According to r2SCAN, intermetallic CaLaGa3 (Cmcm, orthorhombic) has a shear modulus of 42.1 GPa, a Young's modulus of 101 GPa, a Poisson ratio of 0.20, a density of 5.17 g/cm³, a hydrostatic bulk modulus of 55.9 GPa and a universal anisotropy index of 0.15.

According to r2SCAN, TiPd2 (Immm) has a field gradient Vzz (Ti) of -1.81 ×10²¹ V/m², a field gradient's asymmetry (Ti) of 0.04, a quadrupole coupling size (Ti) of 10.8 MHz, a highest NQR line (Ti) of 2.32 MHz, a field gradient Vzz (Pd) of -9.08 ×10²¹ V/m² and a field gradient's asymmetry (Pd) of 0.54.

According to r2SCAN+U, LaNiB3O7 (Cmme) has an elastic constant (C11) of 378 GPa, an elastic constant (C12) of 134 GPa, an elastic constant (C13) of 96.8 GPa, an elastic constant (C22) of 449 GPa, an elastic constant (C23) of 111 GPa and an elastic constant (C33) of 370 GPa.

According to r2SCAN, intermetallic CaRhZn11 (C2/m, monoclinic) has a states at the Fermi level per eV per atom of its element (Ca 3d) of 0.87, a states at the Fermi level per eV per atom of its element (Rh 4d) of 0.58 and a states at the Fermi level per eV per atom of its element (Zn 3d) of 0.010.

According to r2SCAN, bismuth rhodium oxide (BiRhO3) (R3c, rhombohedral) has an electrons per atom (filled shells, O 2p) of 4.9 and a band centre from the valence band top (filled shells, O 2p) of -4.33 eV.

According to r2SCAN+rVV10, NiC6N2H4Br2 (Pmc2_1, orthorhombic) has a Curie temperature of 6.5 K, a mean field temperature of 44 K, a Curie Weiss temperature of 44 K and a magnon bandwidth of 23 meV.

At the r2SCAN level, intermetallic Sc6Rh5Ir (Cmmm, orthorhombic) shows an absorption of a small sphere in water (400 to 700 nm) of 23 μm²/μm³ and an absorption of a small sphere in water (700 to 1350 nm) of 5.1 μm²/μm³.

At the r2SCAN level, intermetallic CaYPd6 (P4/mmm, tetragonal) shows a colour CIELAB (L*) of 74, a colour CIELAB (a*) of -4, a colour CIELAB (b*) of -3 and a colour CIELAB (C*) of 5.

At the r2SCAN level, HfV4Mo5 (P4/mmm) shows a field gradient Vzz (Hf) of -2.85 ×10²¹ V/m², a field gradient's asymmetry (Hf) of 0.00, a quadrupole coupling size (Hf) of 232 MHz and a highest NQR line (Hf) of 49.7 MHz.

According to r2SCAN+rVV10, C14H15NO2 (P-1) has an elastic constant (C45) of -0.2 GPa, an elastic constant (C46) of -0.7 GPa and an elastic constant (C56) of 0.3 GPa.

At the r2SCAN level, intermetallic Y2NiAuAl6 (P4mm, tetragonal) shows a resistivity times mean free path along worst axis of 17.9 ×10⁻¹⁶ Ω m².

At the r2SCAN+U shifted to the HSE06 gap level, manganese gallium molybdenum oxide (MnGa2MoO8) (Cmmm, orthorhombic) shows a refractive index at long wavelengths of 2.48, an electronic permittivity of 6.17, a refractive index at 589 nm of 2.69, a birefringence at long wavelengths of 0.308, a birefringence at 589 nm of 0.357 and an onset of direct absorption at 1 per μm of 2.51 eV.

According to r2SCAN, nickel ruthenium phosphide (NiRuP6) (C2/m, monoclinic) has a permittivity at 633 nm (ε1) of 20 and a permittivity at 633 nm (ε2) of 15.

According to r2SCAN, Hf4VIn3 (P4/mmm) has a nearest neighbours (Hf–V) of 2.85 Å and a nearest neighbours (Hf–In) of 3.10 Å.

According to r2SCAN, MoPd2Pt (I4/mmm) has a states at the Fermi level per eV per atom of its element (Mo 4d) of 1.41, a states at the Fermi level per eV per atom of its element (Pd 4d) of 0.20 and a states at the Fermi level per eV per atom of its element (Pt 5d) of 0.31.

According to r2SCAN, intermetallic NiAuGa (C2/m, monoclinic) has a resistivity times mean free path along worst axis of 17.1 ×10⁻¹⁶ Ω m².